| Formula | Space group | Method | Modulus of rigidity (Hill average) [GPa] | VRH-averaged elastic modulus E [GPa] | ΔH_mix relative to GaAlAs2 (P-4m2) and GaAlP2 (P-4m2) [meV per atom] | Poisson's ratio (Hill) | Empirically estimated Vickers hardness [GPa] | Polycrystalline longitudinal sound velocity [km/s] |
|---|---|---|---|---|---|---|---|---|
| Ga2Al2AsP3 | Fmm2 | r²SCAN | 52.24 | 130.1 | 3.706 | 0.245 | 7.889 | 6.584 |